DFT results

transition-state theory on optB88-vdW//r2SCAN+rVV10 gives the reaction O-H* + Mo(cht)(CO)3 → O-Mo(CO)3(cht·H)* (Mo(cht)(CO)3 = tricarbonyl(cycloheptatriene)molybdenum) at a full inhibitor layer of bis(dimethylamino)dimethylsilane (bound by SiMe2(NMe2)2 + H* → SiC4H12N* + C2H7N; 2.1 per nm²), less one molecule per cell, on amorphous SiO2 surface bearing 4.1 OH groups per nm² (1.45 nm² supercell, gas pressure 10 Pa) (remark: not checked against measurements; a lower path may exist; one patch of a glass that a learned potential made; the product can fall back, so it assumes a further step that takes 1 s; the reference layer relaxed to a lower form; the slab has a lower form; with estimated vibrations) a log10 of the net turnover frequency in s⁻¹ at 150 °C, neglecting competing reactions of -9.8, a log10 of the net turnover frequency in s⁻¹ at 250 °C, neglecting competing reactions of -10.6 and a log10 of the net turnover frequency in s⁻¹ at 350 °C, neglecting competing reactions of -11.2.

transition-state theory on optB88-vdW//r2SCAN+rVV10 gives the reaction N-H* + Hf(NMe2)4 → N-Hf(NMe2)3* + HNMe2 (Hf(NMe2)4 = tetrakis(dimethylamido)hafnium) at a full inhibitor layer of 1,2,4-triazole (bound by triazole + NH2* → C2H2N3* + NH3; 3.4 per nm²), less one molecule per cell, on amorphous Si3N4 with 4.3 NH2 and 4.3 NH per nm² (1.16 nm² cell, gas at 10 Pa) (remark: not checked against measurements; its edge-sharing tetrahedra may be unusually reactive; one patch of a glass that a learned potential made; the slab has a lower form; with estimated vibrations) a log10 of the net turnover frequency in s⁻¹ at 150 °C, neglecting competing reactions of -2.4, a log10 of the net turnover frequency in s⁻¹ at 250 °C, neglecting competing reactions of -3.1 and a log10 of the net turnover frequency in s⁻¹ at 350 °C, neglecting competing reactions of -3.6.

transition-state theory on rev-vdW-DF2//r2SCAN+rVV10 gives the reaction Hf(NMe2)4 → HfC8H24N4(H)* (in which the surface's O-H bond parts, with what it took from the surface in brackets; Hf(NMe2)4 = tetrakis(dimethylamido)hafnium) at a full inhibitor layer of methoxytrimethylsilane (bound by SiMe3(OMe) + H* → SiC3H9* + CH4O; 2.5 per nm²) on amorphous HfO2 surface bearing 6.7 OH groups per nm² (1.19 nm² supercell, gas pressure 10 Pa) (remark: not checked against measurements; a product has no bond to the surface, and might desorb; an unconfirmed saddle; one patch of a glass that a learned potential made; the product can fall back, so it assumes a further step that takes 1 s; with estimated vibrations) a log10 of the net turnover frequency in s⁻¹ at 150 °C, neglecting competing reactions of -16.1, a log10 of the net turnover frequency in s⁻¹ at 250 °C, neglecting competing reactions of -17.0 and a log10 of the net turnover frequency in s⁻¹ at 350 °C, neglecting competing reactions of -17.6.

transition-state theory on rev-vdW-DF2//r2SCAN+rVV10 predicts that the reaction Ru(chd)(CO)3 → C9H7O3Ru* + H* (by C-H scission; Ru(chd)(CO)3 = tricarbonyl(1,3-cyclohexadiene)ruthenium) at a full inhibitor layer of butylphosphonic acid (bound by BuPO3H2 → PC4H10O3* + ½ H2; 5.7 per nm²) on pristine Ru(0001) (1.57 nm² supercell, gas pressure 10 Pa) (remark: not checked against measurements; a surface atom is drawn up, over an unknown barrier; from a constrained structure, not a true saddle; the final products' energy is unknown; the reference layer relaxed to a lower form; with estimated vibrations) has a log10 of the net turnover frequency in s⁻¹ at 150 °C, neglecting competing reactions of -78.2, a log10 of the net turnover frequency in s⁻¹ at 250 °C, neglecting competing reactions of -64.0 and a log10 of the net turnover frequency in s⁻¹ at 350 °C, neglecting competing reactions of -54.3.

transition-state theory on r2SCAN+rVV10 predicts that the reaction C3H9Si* + H2O → C3H10Si + OH* at a full inhibitor layer of chlorotrimethylsilane (bound by SiMe3Cl → SiC3H9* + Cl*; 2.0 per nm²) on pristine W(110) (1.48 nm² supercell, gas pressure 10 Pa) (remark: this method missed its lab check on layers' densities and losses; includes a rearrangement of the surface; the adsorbed product is no minimum; the products lie above the transition state) has a log10 of the net turnover frequency in s⁻¹ at 150 °C, neglecting competing reactions of -8.9, a log10 of the net turnover frequency in s⁻¹ at 250 °C, neglecting competing reactions of -3.6, a log10 of the net turnover frequency in s⁻¹ at 350 °C, neglecting competing reactions of -0.1 and a log10 of the net turnover frequency in s⁻¹ at 450 °C, neglecting competing reactions of 2.4.